[LDA] Al4Sb3As (space group Pm-3m) (remark: doubtful: the cell and its end members may not have kept one structure): energy of mixing from AlAs and AlSb in the Fm-3m structure = 47.80 meV/atom